Calculated properties

Crystal  Space group  Functional  E_f [eV per atom]
W2CoNiSi8 (tungsten cobalt nickel silicide)  P2/m  DFT-PBE  -0.12
CuAu-ordered InGaSb2  -  LAK  -0.29